Task: estimate the optB88-vdW//rev-vdW-DF2 result for the reaction BH3* → BH2* + H* on Ru(0001) precovered with 3.1 Me-amd per nm² (1.59 nm² cell, Me-amd: N,N'-dimethylacetamidinate) (remark: the same calculation in rev-vdW-DF2 missed its lab check on clean surfaces' barriers).
Answer: E_a from the adsorbed reactant 0.20 eV and reverse activation energy relative to the separately adsorbed products 0.18 eV